DFT results

Within SOGGA, EuSeS [Cm] is found to have a density of states within about 0.4 eV of the Fermi level of 1.597 states/eV per atom, a spin polarisation near the Fermi level of 90.68 % and a largest spin moment on one atom of 6.268 μB. Within PBEsol+U, the magnesium cobalt bismuth oxide MgCo$_2$BiO$_6$ [R3] is found to have a density of states within about 0.4 eV of the Fermi level of 0.245 states/eV per atom. Sr substituting for Ti (12-fold site) in Ti5Se4 [I4/m] (1 in 15) was studied in hybrid DFT (HSE06), where its density of states within about 0.4 eV of the Fermi level equals 0.535 states/eV per atom. Fe substituting for Ru in Ru2B3 [P63/mmc] (1 in 16) was studied in hybrid DFT (HSE06), where its density of states within about 0.4 eV of the Fermi level equals 0.156 states/eV per atom. intermetallic ScPdIn$_5$ [P4/mmm] was studied in DFT (PBEsol), where its density of states within about 0.4 eV of the Fermi level equals 0.406 states/eV per atom. Within hybrid DFT (HSE06), intermetallic CaGa$_4$ [Fmmm] is found to have a density of states within about 0.4 eV of the Fermi level of 0.182 states/eV per atom. Within AM05, the Mg$_\text{Cu}^{×}$ defect in intermetallic MgScNiCu [F$\bar{4}$3m] (32-atom cell) is found to have a density of states within about 0.4 eV of the Fermi level of 0.676 states/eV per atom. A neutral Zn-on-Pt antisite (site 1 of 3) in Sr2Pt4Zn3Al [P-4m2] (40-atom cell) was studied in DFT (PBEsol), where its density of states within about 0.4 eV of the Fermi level equals 0.384 states/eV per atom. Within DFT (PBEsol), intermetallic Ir$_2$Rh$_3$ [P$\bar{1}$] (remark: doubtful: it relaxed to a cell whose proportions differ from the given one's by over 8%) is found to have a density of states within about 0.4 eV of the Fermi level of 1.133 states/eV per atom. Within HSE12s, the strontium platinum gallium antimonide Sr$_2$Pt$_4$Ga$_3$Sb [P$\bar{4}$m2] is found to have a density of states within about 0.4 eV of the Fermi level of 0.320 states/eV per atom. Within DFT (r2SCAN), the Sn$_\text{Bi}^{×}$ defect in intermetallic In$_9$SnBi$_2$ [P4/mmm] (24-atom cell) (remark: doubtful: the cells may differ in a second way, such as a distortion that only some of them made, so their differences needn't come from the stated change) is found to have a density of states within about 0.4 eV of the Fermi level of 0.460 states/eV per atom. Pt3Ag4 [R3] was studied in DFT (r2SCAN), where its density of states within about 0.4 eV of the Fermi level equals 0.595 states/eV per atom. The Cl$_\text{i}^{×}$ defect in lanthanum indium chloride La$_4$InCl$_5$ [P$\bar{1}$] (30-atom cell) was studied in DFT-LDA, where its density of states within about 0.4 eV of the Fermi level equals 0.422 states/eV per atom. Within DFT (r2SCAN), the Lu$_\text{Sc}$ defect (12-fold site) in yttrium scandium oxide Y$_2$Sc$_2$O [P4/mmm] (1 in 12) is found to have a density of states within about 0.4 eV of the Fermi level of 1.048 states/eV per atom. the scandium iron arsenide ScFe$_4$As$_2$ [P4$_2$/mnm] was studied in DFT (r2SCAN), where its density of states within about 0.4 eV of the Fermi level equals 0.700 states/eV per atom, its spin polarisation near the Fermi level equals -31.24 % and its largest spin moment on one atom equals 2.288 μB. Within DFT (PBEsol), intermetallic Pd$_5$AuCu$_4$ [Amm2] is found to have a density of states within about 0.4 eV of the Fermi level of 0.891 states/eV per atom, a shear modulus (Hill average) of 52.98 GPa, a Young's modulus (Hill average) of 145.2 GPa, a highest zone-centre vibration of the computed cell of 236.4 cm⁻¹, a Poisson's ratio (Hill average) of 0.371 and a longitudinal speed of sound in a polycrystal of 4.625 km/s. intermetallic LaGa$_3$ [P6$_3$/mmc] was studied in DFT (r2SCAN), where its density of states within about 0.4 eV of the Fermi level equals 0.287 states/eV per atom. Within HISS, the Au$_\text{Pt}$ defect (site 1 of 5) in intermetallic VPt$_{14}$Zn [P4/mmm] (1 in 28) is found to have a density of states within about 0.4 eV of the Fermi level of 0.615 states/eV per atom. The In$_\text{Pd}$ defect in intermetallic Ti$_3$PdAl$_2$ [Cmmm] (1 in 6) was studied in HISS, where its density of states within about 0.4 eV of the Fermi level equals 0.633 states/eV per atom. Within HISS, SrZn2InGa [I4mm] is found to have a density of states within about 0.4 eV of the Fermi level of 0.297 states/eV per atom. Within DFT (r2SCAN), the V$_\text{P}^{×}$ defect (site 2 of 4) in copper gallium phosphide Cu$_4$GaP$_{10}$ [R3m] (30-atom cell) is found to have a density of states within about 0.4 eV of the Fermi level of 0.232 states/eV per atom. Within DFT (PBEsol), intermetallic UIrSn [P$\bar{6}$2m] is found to have a density of states within about 0.4 eV of the Fermi level of 1.860 states/eV per atom, a spin polarisation near the Fermi level of 77.61 % and a largest spin moment on one atom of 1.855 μB. The V$_\text{Ti}^{×}$ defect (site 1 of 3) in intermetallic Ti$_3$TaRu$_3$Co [P4mm] (32-atom cell) was studied in DFT (r2SCAN), where its density of states within about 0.4 eV of the Fermi level equals 0.445 states/eV per atom, its spin polarisation near the Fermi level equals 37.92 %, its net spin moment of the cell equals 5.438 μB and its largest spin moment on one atom equals 1.564 μB. Within DFT (PBEsol), the W$_\text{Mo}$ defect in hafnium zirconium molybdenum nitride HfZrMoN$_3$ [P6$_3$mc] (1 in 8) is found to have a density of states within about 0.4 eV of the Fermi level of 0.444 states/eV per atom. The Mn$_\text{Zn}^{×}$ defect (next to 8 Rh and 6 Zn) in intermetallic MnRh$_3$Zn$_4$ [P4/mmm] (32-atom cell) was studied in r2SCAN+rVV10, where its density of states within about 0.4 eV of the Fermi level equals 0.469 states/eV per atom, its spin polarisation near the Fermi level equals -2.01 %, its net spin moment of the cell equals 20.04 μB and its largest spin moment on one atom equals 3.920 μB. Within DFT (r2SCAN), the V$_\text{Co}^{×}$ defect in intermetallic RuRh$_3$Co$_2$Al$_6$ [P4/mmm] (48-atom cell) is found to have a density of states within about 0.4 eV of the Fermi level of 0.309 states/eV per atom, a spin polarisation near the Fermi level of 11.06 %, a net spin moment of the cell of 2.628 μB and a largest spin moment on one atom of 0.796 μB. the titanium tantalum germanide Ti$_2$TaGe$_6$ [C222] was studied in hybrid DFT (HSE06), where its density of states within about 0.4 eV of the Fermi level equals 0.264 states/eV per atom. Ir$_2$Ru$_2$La$_2$AsP$_3$ [C2] was studied in rVV10+SOC, where its density of states within about 0.4 eV of the Fermi level equals 0.537 states/eV per atom and its energy of mixing from LaRuIrAs2 and LaRuIrP2 in the I-4m2 structure equals -2.043 meV/atom. Be12Ti [I4/mmm] was studied in DFT (PBEsol), where its density of states within about 0.4 eV of the Fermi level equals 0.205 states/eV per atom. Within hybrid DFT (HSE06), intermetallic TiTaRu$_6$ [P4/mmm] is found to have a density of states within about 0.4 eV of the Fermi level of 0.824 states/eV per atom. Within DFT (PBEsol), the V$_\text{O}^{×}$ defect in barium calcium bismuth oxide Ba$_2$CaBiO$_6$ [R$\bar{3}$] (30-atom cell) is found to have a density of states within about 0.4 eV of the Fermi level of 0.617 states/eV per atom. The P$_\text{Te}$ defect in SnZnCu$_2$Se$_3$Te [Cm] (1 in 4) was studied in hybrid DFT (HSE06), where its density of states within about 0.4 eV of the Fermi level equals 0.216 states/eV per atom.